Relaxed structures from a DFT study of an O vacancy near the interface of SiO2 on the polar faces of Al0.25Ga0.75N

They can include metastable forms and reference structures, such as a clean host or a free molecule. Learned potentials proposed many of the starting structures, and made any amorphous part.

A periodic cell (Al20Ga59H6N75O72Si33, charge +2), relaxed in r2SCAN:
265
Lattice="11.4786 0 0 -0.4415 11.4701 0 0.8757 -0.6175 24.9292" pbc="T T T"
N 8.455 7.175 0.458
N 2.233 8.845 0.472
N 4.571 11.054 0.563
N 9.355 4.153 0.673
N 6.194 4.892 0.742
N 3.246 5.719 0.709
N 0.116 6.443 0.697
N 5.375 7.929 0.671
N 7.176 1.899 0.85
N 0.982 3.394 0.838
N 10.701 9.567 0.835
N 7.741 10.307 0.789
N 1.825 0.414 0.855
N 10.32 1.127 0.913
N 4.079 2.698 0.945
Ga 7.985 5.407 1.235
Ga 10.246 7.715 1.213
Ga 4.045 9.298 1.208
Ga 6.75 0.076 1.313
Ga 3.69 0.848 1.29
Ga 11.104 4.697 1.329
Ga 1.871 7.027 1.271
Ga 7.176 8.509 1.28
Al 0.988 10.078 1.3
Al 0.54 1.658 1.447
Ga 8.961 2.389 1.391
Ga 2.732 3.976 1.416
Al 4.97 6.172 1.367
Al 9.427 10.852 1.421
Ga 5.86 3.163 1.488
N 7.983 5.458 3.226
N 10.225 7.731 3.195
N 7.107 8.493 3.227
N 4.049 9.235 3.206
N 1.041 9.998 3.208
N 6.721 0.094 3.27
N 3.669 0.863 3.269
N 0.572 1.655 3.313
N 8.92 2.413 3.336
N 11.118 4.7 3.274
N 4.95 6.226 3.27
N 1.918 7.023 3.252
N 9.386 10.803 3.295
N 5.855 3.211 3.401
N 2.752 4.007 3.351
Al 5.372 8.001 3.837
Ga 1.895 0.344 3.87
Ga 10.27 1.133 3.91
Ga 7.155 1.877 3.944
Ga 4.065 2.663 3.924
Ga 0.977 3.448 3.935
Ga 9.341 4.219 3.901
Al 6.267 4.982 3.899
Al 3.202 5.756 3.897
Ga 0.108 6.491 3.858
Ga 8.463 7.234 3.859
Al 2.325 8.771 3.87
Ga 10.721 9.51 3.853
Ga 7.602 10.282 3.888
Ga 4.519 11.033 3.889
N 1.881 0.362 5.826
N 6.268 4.984 5.804
N 3.16 5.769 5.808
N 0.127 6.469 5.84
N 8.468 7.268 5.813
N 5.36 8.053 5.751
N 2.342 8.756 5.803
N 10.711 9.527 5.81
N 7.559 10.327 5.848
N 10.263 1.132 5.85
N 7.132 1.853 5.891
N 4.054 2.666 5.872
N 0.939 3.466 5.873
N 9.393 4.231 5.853
N 4.539 11.029 5.86
Ga 8.924 2.419 6.423
Ga 2.724 3.965 6.449
Al 11.129 4.719 6.44
Ga 4.944 6.274 6.443
Al 1.859 7.005 6.411
Ga 10.242 7.749 6.434
Al 4.082 9.28 6.418
Ga 0.996 10.05 6.432
Ga 9.361 10.804 6.414
Al 6.701 0.1 6.456
Ga 3.65 0.859 6.459
Ga 0.556 1.65 6.453
Ga 5.832 3.194 6.46
Ga 8.035 5.488 6.465
Ga 7.126 8.524 6.46
N 11.127 4.701 8.338
N 1.852 6.996 8.334
N 4.114 9.264 8.335
N 6.69 0.122 8.361
N 3.623 0.908 8.425
N 0.586 1.623 8.41
N 8.918 2.415 8.353
N 5.797 3.238 8.449
N 2.753 3.92 8.407
N 7.994 5.481 8.417
N 4.983 6.286 8.429
N 10.208 7.77 8.394
N 7.092 8.504 8.433
N 0.994 10.12 8.423
N 9.355 10.803 8.358
Ga 10.248 1.133 8.938
Ga 2.334 8.795 8.896
Al 1.902 0.414 8.988
Ga 7.165 1.906 8.968
Al 4.048 2.674 8.966
Ga 0.96 3.436 9.047
Ga 9.354 4.197 8.988
Al 6.267 5.011 8.986
Ga 3.204 5.707 8.973
Ga 11.526 6.484 8.964
Ga 10.671 9.546 8.988
Ga 7.581 10.306 8.981
Ga 4.497 11.057 9.035
Ga 8.451 7.259 9.098
Al 5.373 8.045 9.076
N 1.922 0.428 10.933
N 10.235 1.159 10.85
N 4.055 2.694 10.867
N 9.35 4.145 10.901
N 6.253 5.017 10.907
N 11.572 6.517 10.925
N 2.294 8.759 10.88
N 7.601 10.33 10.916
N 7.199 1.933 10.966
N 0.917 3.377 11.025
N 3.124 5.745 10.955
N 5.317 8.101 11.03
N 10.683 9.576 10.987
N 4.476 11.008 11.016
N 8.469 7.252 11.08
Ga 5.835 3.21 11.232
Al 1.823 7.004 11.152
Ga 0.996 10.097 11.259
Ga 6.698 0.134 11.544
Al 0.497 1.58 11.506
Al 8.966 2.415 11.541
Ga 9.35 10.87 11.46
Ga 3.718 0.935 11.606
Ga 11.077 4.723 11.579
Ga 8.04 5.411 11.61
Ga 4.909 6.269 11.575
Ga 2.699 3.931 11.657
Ga 7.146 8.571 11.669
Al 3.953 9.292 11.689
Ga 10.258 7.763 11.772
O 11.735 0.958 13.116
O 9.344 2.194 13.227
H 2.771 3.817 13.183
O 6.943 0.131 13.343
O 10.786 5.233 13.32
H 10.426 7.974 13.287
O 3.217 9.262 13.307
O 4.385 1.252 13.35
O 8.124 4.86 13.356
O 4.905 6.122 13.367
O 7.355 9.036 13.454
O 9.084 11.075 13.669
Si 10.325 1.099 13.875
Si 7.491 10.533 14.009
Si 9.463 5.071 14.213
Si 4.793 1.967 14.677
O 6.135 2.956 14.721
Si 4.387 6.219 14.852
Si 3.377 9.151 14.91
O 3.132 5.201 15.101
O 9.048 6.422 15.111
O 3.925 7.693 15.305
O 4.456 10.313 15.256
O 10.677 1.502 15.397
O 3.53 2.597 15.428
O 9.834 4.011 15.395
O 1.013 3.506 15.626
O 7.101 10.648 15.606
Si 2.584 3.866 15.837
Si 10.979 3.003 15.946
O 5.656 5.906 15.851
O 2.08 9.376 15.876
O 5.703 1.136 16.068
Si 6.702 2.571 16.222
Si 5.608 10.907 16.166
Si 8.901 6.871 16.599
O 8.129 2.179 16.846
O 8.814 8.448 16.793
O 11.177 9.686 16.792
O 6.213 3.738 17.218
Si 6.021 5.345 17.285
Si 1.234 9.31 17.262
O 2.825 4.116 17.39
O 10.638 2.884 17.536
O 7.557 6.103 17.647
O 9.938 6.155 17.63
Si 9.769 9.524 17.573
O 5.405 10.437 17.658
O 8.884 10.835 17.916
O 1.289 7.836 18.002
Si 9.146 2.643 18.098
O 1.762 10.44 18.323
O 4.901 5.584 18.403
Si 3.523 4.705 18.702
O 8.672 4.036 18.821
Si 8.906 5.604 18.755
O 10.192 8.928 19.009
O 4.843 0.797 19.226
Si 5.268 10.892 19.219
Si 8.764 -0.025 19.344
O 9.092 1.553 19.258
O 2.456 5.718 19.328
Si 1.596 7.08 19.438
O 3.956 3.404 19.53
O 7.213 -0.212 19.608
O 2.357 1.289 19.72
Si 2.003 -0.295 19.775
Si 3.867 1.862 20.004
O 4.691 9.576 19.97
O 9.1 6.395 20.123
O 11.723 6.606 20.246
O 2.482 8.11 20.276
O 11.549 10.852 20.288
Si 10.349 9.79 20.391
O 9.042 10.705 20.581
Si 3.421 9.243 20.929
O 2.551 10.609 20.922
Si 10.369 6.98 21.055
O 10.458 8.559 21.402
O 4.368 1.956 21.521
O 5.75 -0.251 22.08
O 3.705 8.751 22.441
O 10.054 6.329 22.514
Si 5.22 1.161 22.625
O 6.208 8.621 23.128
O 5.324 4.17 23.223
O 1.548 7.295 23.226
O 11.463 4.256 23.281
O 2.736 4.689 23.313
O 6.421 1.916 23.407
O 10.153 1.913 23.356
O 8.743 4.091 23.365
O 7.38 6.251 23.378
O 8.163 -0.577 23.531
O 1.505 0.898 23.481
O 4.665 6.598 23.518
O 8.805 8.318 23.463
Ga 5.979 10.348 23.518
O 10.303 10.367 23.547
Si 8.939 6.728 23.642
Si 2.632 8.395 23.627
O 4.079 0.635 23.722
Ga 6.989 3.708 23.737
Ga 1.179 5.549 23.686
O 1.884 9.86 23.671
Si 10.174 3.454 23.786
Si 4.179 5.069 23.835
Si 6.129 7.227 23.823
Ga 11.239 0.6 23.865
Si 8.839 9.845 23.943
Si 2.654 -0.058 24.022
H 1.886 2.761 24.741
H 11.53 9.054 24.743
H 8.011 1.264 24.753
H 5.049 2.134 24.862

A periodic cell (Al20Ga59H6N75O72Si33, charge +1, net moment 1 μB), relaxed in r2SCAN:
265
Lattice="11.4786 0 0 -0.4415 11.4701 0 0.8757 -0.6175 24.9292" pbc="T T T"
N 8.467 7.153 0.459
N 2.252 8.827 0.482
N 4.584 11.043 0.575
N 9.369 4.14 0.682
N 3.255 5.705 0.725
N 0.128 6.432 0.703
N 5.386 7.917 0.683
N 0.995 3.382 0.843
N 6.205 4.883 0.756
N 10.714 9.553 0.841
N 7.752 10.301 0.813
N 1.84 0.406 0.864
N 10.335 1.117 0.921
N 7.189 1.888 0.861
N 4.092 2.687 0.959
Ga 7.998 5.395 1.241
Ga 10.255 7.7 1.214
Ga 4.059 9.285 1.218
Ga 6.761 0.065 1.326
Ga 3.704 0.836 1.297
Ga 11.117 4.687 1.332
Ga 1.88 7.015 1.277
Ga 7.191 8.494 1.279
Al 1.004 10.065 1.295
Ga 8.975 2.377 1.395
Ga 2.744 3.963 1.427
Al 4.98 6.162 1.377
Al 9.443 10.841 1.425
Al 0.554 1.646 1.45
Ga 5.873 3.153 1.495
N 7.994 5.444 3.233
N 10.235 7.717 3.198
N 7.118 8.478 3.232
N 4.062 9.222 3.215
N 1.055 9.984 3.208
N 6.731 0.081 3.281
N 3.682 0.85 3.276
N 0.585 1.642 3.317
N 8.931 2.399 3.341
N 11.13 4.686 3.278
N 4.961 6.213 3.279
N 1.929 7.009 3.26
N 9.4 10.79 3.3
N 5.867 3.198 3.409
N 2.764 3.993 3.36
Al 5.384 7.988 3.845
Ga 1.908 0.329 3.873
Ga 10.282 1.12 3.912
Ga 4.078 2.649 3.932
Ga 0.989 3.434 3.939
Ga 9.352 4.206 3.905
Al 6.278 4.969 3.906
Al 3.214 5.743 3.904
Ga 0.119 6.478 3.862
Ga 8.473 7.221 3.865
Al 2.338 8.758 3.874
Ga 10.735 9.496 3.853
Ga 7.614 10.267 3.891
Ga 4.531 11.019 3.899
Ga 7.166 1.865 3.95
N 1.893 0.346 5.826
N 10.273 1.117 5.85
N 6.278 4.971 5.808
N 3.173 5.755 5.811
N 0.138 6.454 5.84
N 8.478 7.254 5.818
N 5.371 8.038 5.758
N 2.355 8.742 5.805
N 10.724 9.513 5.809
N 7.141 1.838 5.894
N 4.066 2.65 5.877
N 0.951 3.45 5.875
N 9.402 4.217 5.856
N 7.569 10.312 5.851
N 4.549 11.012 5.868
Ga 8.934 2.403 6.425
Al 11.14 4.703 6.44
Al 1.872 6.99 6.412
Ga 10.253 7.736 6.436
Al 4.093 9.263 6.429
Ga 1.008 10.034 6.437
Ga 9.371 10.788 6.415
Al 6.712 0.084 6.462
Ga 3.66 0.845 6.468
Ga 0.567 1.633 6.454
Ga 5.843 3.182 6.468
Ga 2.736 3.952 6.454
Ga 8.044 5.475 6.471
Ga 4.955 6.259 6.454
Ga 7.135 8.51 6.47
N 11.138 4.682 8.331
N 1.867 6.979 8.327
N 4.125 9.244 8.345
N 6.699 0.106 8.363
N 3.633 0.893 8.43
N 0.597 1.601 8.405
N 8.926 2.396 8.35
N 2.767 3.906 8.407
N 8 5.468 8.42
N 4.993 6.269 8.438
N 10.22 7.757 8.391
N 7.097 8.487 8.441
N 1.007 10.103 8.422
N 9.363 10.786 8.353
N 5.808 3.226 8.451
Ga 10.258 1.113 8.938
Ga 2.342 8.775 8.905
Al 1.912 0.396 8.996
Ga 7.171 1.891 8.973
Al 4.06 2.661 8.974
Ga 0.974 3.414 9.04
Ga 9.362 4.181 8.98
Al 6.275 4.997 9.005
Ga 3.215 5.693 8.987
Ga 0.064 6.468 8.956
Ga 10.681 9.534 8.992
Ga 7.591 10.291 8.988
Ga 4.507 11.04 9.044
Ga 8.465 7.247 9.104
Al 5.381 8.023 9.099
N 10.243 1.139 10.844
N 1.931 0.409 10.94
N 4.065 2.683 10.87
N 9.355 4.126 10.884
N 6.26 5.004 10.927
N 11.586 6.493 10.902
N 2.3 8.737 10.883
N 7.609 10.313 10.915
N 7.201 1.915 10.962
N 0.937 3.346 11.005
N 3.134 5.729 10.963
N 10.692 9.568 10.98
N 4.482 10.988 11.019
N 8.488 7.245 11.079
N 5.322 8.072 11.059
Al 1.83 6.983 11.171
Ga 5.843 3.195 11.258
Ga 1.005 10.078 11.274
Al 0.501 1.561 11.51
Al 8.97 2.399 11.527
Ga 11.095 4.687 11.547
Ga 9.353 10.854 11.484
Ga 6.706 0.115 11.551
Ga 3.729 0.922 11.613
Ga 8.06 5.402 11.616
Ga 4.913 6.241 11.639
Ga 2.705 3.914 11.666
Ga 7.157 8.556 11.682
Al 3.955 9.275 11.706
Ga 10.284 7.746 11.758
O 11.724 0.946 13.118
O 9.323 2.163 13.205
H 2.765 3.813 13.192
O 6.955 0.113 13.341
O 4.42 1.258 13.331
O 10.869 5.137 13.281
H 10.542 7.971 13.255
O 3.194 9.256 13.309
O 8.174 4.892 13.353
O 4.838 6.011 13.421
O 7.35 9.02 13.458
O 9.087 11.045 13.638
Si 10.304 1.082 13.867
Si 7.492 10.512 14.024
Si 9.535 5.11 14.188
Si 4.761 1.968 14.685
O 6.037 3.03 14.764
Si 4.358 6.145 14.929
O 9.299 6.54 14.938
Si 3.388 9.128 14.915
O 3.1 5.13 15.223
O 4.52 10.253 15.207
O 3.856 7.64 15.281
O 10.601 1.471 15.394
O 3.443 2.511 15.402
O 9.814 4.022 15.365
O 0.943 3.44 15.519
O 7.109 10.669 15.614
Si 10.917 2.983 15.922
Si 2.495 3.766 15.852
O 5.596 5.862 15.946
O 2.133 9.439 15.911
O 5.675 1.141 16.034
Si 9.917 7.247 16.237
Si 5.604 10.922 16.15
Si 6.593 2.655 16.276
O 9.167 8.703 16.457
O 8.059 2.323 16.822
O 11.331 10.083 16.942
O 5.981 3.697 17.327
Si 1.312 9.449 17.315
O 2.586 3.856 17.439
O 10.602 2.881 17.509
Si 5.818 5.339 17.45
O 9.649 6.316 17.543
Si 9.835 9.758 17.486
O 5.334 10.486 17.642
O 8.872 11.014 17.851
O 1.233 7.966 18.031
Si 9.089 2.794 18.076
O 7.072 6.066 18.163
O 4.494 5.571 18.326
O 1.969 10.482 18.402
Si 3.229 4.624 18.691
Si 8.605 5.797 18.65
O 8.689 4.187 18.752
O 10.071 9.037 18.917
O 8.965 1.702 19.24
O 2.108 5.633 19.236
Si 5.234 10.932 19.206
Si 8.728 0.114 19.284
O 4.792 0.831 19.261
Si 1.507 7.117 19.421
O 7.188 -0.172 19.558
O 3.764 3.432 19.63
Si 2.032 -0.329 19.849
O 2.322 1.262 19.887
O 4.692 9.609 19.977
Si 3.821 1.884 20.069
O 8.986 6.493 20.067
O 2.584 7.993 20.236
O 11.632 6.796 20.266
Si 10.253 9.843 20.318
O 11.567 10.765 20.261
O 9.051 10.89 20.52
Si 3.438 9.181 20.913
Si 10.212 7.051 20.99
O 2.53 10.519 21.007
O 10.204 8.634 21.357
O 4.414 1.984 21.556
O 5.778 -0.246 22.099
O 3.723 8.698 22.434
O 10.008 6.356 22.467
Si 5.251 1.164 22.645
O 6.203 8.608 23.145
O 1.552 7.295 23.243
O 5.323 4.147 23.251
O 11.456 4.271 23.287
O 2.735 4.677 23.333
O 6.451 1.911 23.44
O 10.173 1.908 23.368
O 8.755 4.092 23.387
O 7.371 6.227 23.392
O 1.52 0.875 23.486
O 4.668 6.579 23.538
O 8.775 8.299 23.526
Ga 5.994 10.338 23.526
O 7.738 10.881 23.549
Si 8.935 6.705 23.634
Si 2.659 8.376 23.628
O 10.317 10.344 23.584
O 4.099 0.634 23.736
Ga 6.999 3.711 23.746
Ga 1.18 5.554 23.679
O 1.923 9.844 23.697
Si 10.185 3.449 23.793
Si 6.131 7.213 23.835
Ga 11.252 0.584 23.868
Si 4.181 5.052 23.851
Si 2.678 -0.07 24.027
Si 8.849 9.83 23.966
H 1.903 2.753 24.746
H 11.541 9.038 24.749
H 8.018 1.253 24.764
H 5.063 2.127 24.876

A periodic cell (Al20Ga59H6N75O72Si33), relaxed in r2SCAN:
265
Lattice="11.4786 0 0 -0.4415 11.4701 0 0.8757 -0.6175 24.9292" pbc="T T T"
N 8.453 7.171 0.446
N 2.224 8.832 0.466
N 4.564 11.05 0.564
N 9.345 4.15 0.663
N 6.187 4.894 0.732
N 3.233 5.712 0.713
N 0.104 6.438 0.699
N 5.372 7.924 0.671
N 1.825 0.419 0.841
N 7.168 1.895 0.84
N 0.972 3.392 0.828
N 10.697 9.569 0.827
N 7.736 10.305 0.789
N 10.315 1.126 0.904
N 4.071 2.696 0.937
Ga 7.978 5.407 1.232
Ga 10.239 7.715 1.213
Ga 4.038 9.291 1.208
Ga 6.744 0.074 1.318
Ga 3.687 0.848 1.294
Ga 11.091 4.693 1.329
Ga 1.858 7.021 1.274
Ga 7.172 8.505 1.28
Al 0.986 10.079 1.29
Al 0.534 1.656 1.44
Ga 8.952 2.387 1.384
Ga 2.722 3.97 1.419
Al 4.96 6.169 1.366
Al 9.422 10.852 1.419
Ga 5.853 3.163 1.478
N 7.971 5.462 3.214
N 1.907 7.025 3.246
N 10.212 7.735 3.189
N 7.096 8.495 3.224
N 4.04 9.236 3.198
N 1.033 10.001 3.194
N 6.71 0.096 3.263
N 3.661 0.864 3.261
N 0.561 1.657 3.301
N 8.907 2.417 3.322
N 2.74 4.01 3.344
N 11.104 4.701 3.268
N 4.939 6.228 3.261
N 9.375 10.807 3.288
N 5.845 3.215 3.384
Al 5.36 8.001 3.843
Ga 1.886 0.346 3.869
Ga 10.255 1.14 3.908
Ga 7.142 1.883 3.943
Ga 4.058 2.667 3.923
Ga 0.965 3.45 3.934
Ga 9.324 4.221 3.904
Al 6.255 4.985 3.898
Al 3.194 5.76 3.898
Ga 0.096 6.494 3.86
Ga 8.45 7.236 3.866
Al 2.315 8.776 3.868
Ga 10.712 9.516 3.852
Ga 7.59 10.286 3.894
Ga 4.51 11.035 3.897
N 5.345 8.057 5.748
N 1.867 0.366 5.81
N 10.239 1.143 5.837
N 9.37 4.239 5.846
N 6.253 4.992 5.787
N 3.153 5.78 5.796
N 0.115 6.477 5.829
N 8.45 7.273 5.811
N 2.332 8.765 5.788
N 10.699 9.537 5.799
N 7.541 10.337 5.842
N 7.113 1.861 5.872
N 4.041 2.673 5.851
N 0.923 3.473 5.86
N 4.527 11.034 5.855
Ga 0.537 1.652 6.444
Ga 8.893 2.426 6.439
Ga 2.716 3.975 6.446
Al 11.109 4.725 6.434
Al 1.853 7.015 6.408
Ga 10.226 7.759 6.433
Al 4.069 9.284 6.429
Ga 0.987 10.055 6.437
Ga 9.344 10.814 6.414
Al 6.686 0.118 6.471
Ga 3.637 0.873 6.465
Ga 5.818 3.205 6.475
Ga 8.005 5.492 6.483
Ga 4.939 6.274 6.466
Ga 7.108 8.534 6.47
N 11.102 4.711 8.317
N 1.846 7.017 8.313
N 4.099 9.267 8.337
N 9.334 10.817 8.343
N 6.672 0.153 8.36
N 3.605 0.926 8.405
N 0.559 1.621 8.38
N 8.876 2.427 8.356
N 5.774 3.258 8.416
N 2.742 3.942 8.379
N 7.957 5.487 8.425
N 4.98 6.289 8.438
N 10.192 7.785 8.378
N 7.073 8.521 8.43
N 0.984 10.125 8.413
Ga 10.214 1.15 8.936
Ga 11.524 6.499 8.935
Ga 2.324 8.805 8.924
Al 1.889 0.429 8.985
Al 4.049 2.701 8.995
Ga 0.953 3.434 9.003
Ga 9.323 4.207 8.986
Ga 3.198 5.724 8.982
Ga 10.651 9.567 8.983
Ga 7.555 10.333 8.987
Ga 4.48 11.078 9.04
Ga 7.101 1.956 9.055
Al 6.235 4.986 9.075
Ga 8.431 7.267 9.095
Al 5.359 8.048 9.1
N 10.2 1.178 10.838
N 4.002 2.731 10.833
N 1.887 0.437 10.905
N 0.895 3.365 10.944
N 9.323 4.165 10.895
N 3.123 5.782 10.941
N 11.571 6.528 10.873
N 2.282 8.778 10.923
N 7.581 10.35 10.908
N 7.137 1.985 10.999
N 6.23 5.022 10.973
N 5.311 8.117 11.048
N 10.661 9.605 10.966
N 4.452 11.03 10.987
N 8.47 7.274 11.06
Al 1.815 7.015 11.179
Ga 0.975 10.123 11.259
Ga 6.668 0.181 11.541
Al 0.471 1.59 11.478
Al 8.909 2.429 11.529
Ga 11.089 4.706 11.476
Ga 9.318 10.895 11.474
Ga 3.696 0.981 11.61
Ga 2.674 3.937 11.602
Ga 8.017 5.433 11.62
Ga 4.905 6.279 11.645
Ga 10.261 7.784 11.709
Ga 7.144 8.592 11.664
Al 3.968 9.335 11.714
Ga 5.721 3.262 11.77
O 11.696 0.97 13.086
H 2.549 4.031 13.123
O 9.331 2.253 13.212
O 11.006 5.097 13.243
H 10.564 7.979 13.202
O 6.887 0.032 13.327
O 4.22 1.202 13.359
O 8.279 5.061 13.406
O 7.451 8.998 13.445
O 3.348 9.325 13.364
O 4.817 6.186 13.45
O 9.053 11.119 13.663
Si 10.295 1.147 13.862
Si 4.944 2.548 13.933
Si 7.468 10.501 14.024
Si 9.694 5.097 14.143
O 6.308 2.57 14.882
O 9.626 6.618 14.897
O 3.793 3.14 14.95
Si 4.394 6.342 14.972
Si 3.529 9.287 14.969
O 2.968 5.566 15.284
O 10.685 1.56 15.372
O 9.968 4.127 15.404
O 4.213 7.89 15.399
O 4.457 10.535 15.396
O 1.085 3.518 15.45
O 7.113 10.547 15.616
Si 2.639 4.006 15.653
Si 11.075 3.049 15.912
O 2.146 9.352 15.868
O 5.596 5.8 15.954
Si 9.41 7.184 16.305
Si 5.694 10.905 16.349
Si 6.694 2.429 16.44
O 9.071 8.702 16.483
O 6.129 0.977 16.841
O 11.306 9.914 16.849
O 8.269 2.472 16.863
O 2.83 3.825 17.238
O 6.062 3.624 17.343
Si 1.327 9.356 17.255
Si 5.862 5.227 17.434
O 10.79 2.942 17.517
Si 9.842 9.749 17.503
O 9.654 6.303 17.571
O 5.451 10.102 17.732
O 8.898 11 17.847
O 1.207 7.872 17.98
Si 9.277 2.793 18.099
O 7.164 5.97 18.116
O 1.922 10.405 18.344
O 4.597 5.501 18.391
Si 3.305 4.532 18.587
Si 8.637 5.72 18.746
O 8.902 4.159 18.891
O 10.059 8.983 18.903
O 2.118 5.515 19.085
O 9.145 1.667 19.248
Si 5.281 10.779 19.203
Si 8.745 0.113 19.288
O 4.734 0.61 19.255
Si 1.545 6.999 19.35
O 7.192 -0.114 19.536
O 3.752 3.298 19.515
Si 2.025 -0.409 19.8
O 2.326 1.171 19.883
Si 3.843 1.766 19.999
O 9.019 6.518 20.091
O 4.767 9.503 20.08
O 11.677 6.696 20.238
O 2.653 7.85 20.151
O 11.528 10.771 20.178
Si 10.257 9.807 20.305
O 9.014 10.798 20.512
Si 3.443 9.059 20.888
O 2.475 10.354 20.937
Si 10.289 7.017 21.006
O 10.326 8.602 21.342
O 4.466 1.956 21.47
O 5.755 -0.27 22.107
O 3.676 8.605 22.422
O 10.034 6.349 22.48
Si 5.253 1.16 22.612
O 6.187 8.61 23.137
O 5.287 4.11 23.253
O 11.446 4.26 23.274
O 2.714 4.71 23.313
O 1.473 7.316 23.256
O 6.459 1.904 23.402
O 10.152 1.91 23.35
O 8.736 4.089 23.357
O 7.376 6.24 23.374
O 1.499 0.885 23.466
O 4.686 6.556 23.523
O 8.784 8.313 23.472
Ga 5.982 10.337 23.533
O 7.725 10.885 23.529
Si 8.936 6.723 23.627
Si 2.61 8.376 23.625
O 10.304 10.356 23.552
O 4.072 0.68 23.696
Ga 6.981 3.703 23.731
Ga 1.151 5.559 23.684
O 1.929 9.867 23.662
Si 10.164 3.451 23.779
Si 4.165 5.049 23.844
Si 6.128 7.215 23.827
Ga 11.235 0.593 23.859
Si 8.839 9.839 23.945
Si 2.667 -0.047 24.008
H 7.999 1.257 24.744
H 1.877 2.764 24.732
H 11.521 9.05 24.735
H 5.025 2.134 24.854
